Computed values

formula  symmetry  case  functional  remark  surface energy per unit area [J/m2]
Bi$_7$Al$_8$Mo(BO$_3$)$_{16}$  C2, monoclinic  (110)-oriented surface  r²SCAN  -  0.80
Ca5Rh14B10  Fmmm  (011) surface  r²SCAN  -  1.97
In2SbAs  P-4m2  (114) surface  r²SCAN  -  0.47
Ti3Mo3B4  Amm2  (011) surface  r²SCAN  -  3.32
Tl$_2$PbZrS$_4$  C2/c, monoclinic  (100)-oriented surface  r²SCAN  may be polar  0.66
Ag16Cd7SnSi8S32  Cm  (100) surface  r²SCAN  -  0.22
Nb$_3$Te  Pm-3n, cubic  (211)-oriented surface  LDA  -  2.06
Cr$_3$Ni$_7$  C2/m, monoclinic  (100)-oriented surface  r²SCAN  -  2.40
CdZn$_4$S$_5$  I-4, tetragonal  (120)-oriented surface  r²SCAN  -  0.52
NbW  Cmmm, orthorhombic  (110)-oriented surface  r2SCAN+rVV10  -  3.52
TlHgCl$_3$  Pnma, orthorhombic  (011)-oriented surface  r2SCAN+rVV10  -  0.28
CaB$_2$C$_6$  Fmm2, orthorhombic  (010)-oriented surface  r²SCAN  may be polar  1.09
AgAuGa$_2$Te$_2$Se$_2$  C2, monoclinic  (110)-oriented surface  r2SCAN+rVV10  -  0.30
K2MgTe2  Ibam  (110) surface  r2SCAN+rVV10  -  0.30
MgHf$_4$N$_5$  I4/m, tetragonal  (100)-oriented surface  r²SCAN  -  2.04
Ag$_8$BiGa$_7$O$_{16}$  P1, triclinic  (-111)-oriented surface  r²SCAN  perhaps lowered by a distortion  0.80
BaAu$_2$In$_2$  Pnma, orthorhombic  (013)-oriented surface  r²SCAN  -  0.67
Ta$_4$V$_9$  R-3m, rhombohedral  (11-26)-oriented surface  r²SCAN  -  2.72
Cs$_2$SnTe$_4$  Pnma, orthorhombic  (100)-oriented surface  r2SCAN+rVV10  -  0.27
Ga$_2$Ti$_5$N$_3$  R-3m, rhombohedral  (01-12)-oriented surface  r²SCAN  -  1.71
CdSiF$_6$  R-3, rhombohedral  (01-12)-oriented surface  r²SCAN  -  0.40
Nb3Ge2  P4/mbm  (221) surface  PBEsol  -  1.93
LiSr$_3$TaO$_6$  R-3c, rhombohedral  (01-12)-oriented surface  r²SCAN  -  1.05
LaMo6S8  R-3  (10-11) surface  r²SCAN  -  0.73
TiVMo$_2$  Fm-3m, cubic  (221)-oriented surface  r²SCAN  -  2.71
Zn$_2$Sc$_2$O$_5$  R3m, rhombohedral  (01-12)-oriented surface  r²SCAN  -  1.18
Nb21S8  I4/m  (100) surface  r2SCAN+rVV10  -  2.12
CaLa$_8$Sc$_7$O$_{24}$  P-1, triclinic  (201)-oriented surface  PBEsol  -  0.97
TlSc3N2  P63/mmc  (0001) surface  r2SCAN+rVV10  -  1.88
AgMgInSe$_3$  Cm, monoclinic  (111)-oriented surface  r2SCAN+rVV10  -  0.57
Zr$_2$Ti$_3$Si$_4$  P2$_1$/c, monoclinic  (30-2)-oriented surface  r²SCAN  -  2.22
La$_2$PbTe  P4/mmm, tetragonal  (001)-oriented surface  r2SCAN+rVV10  -  0.70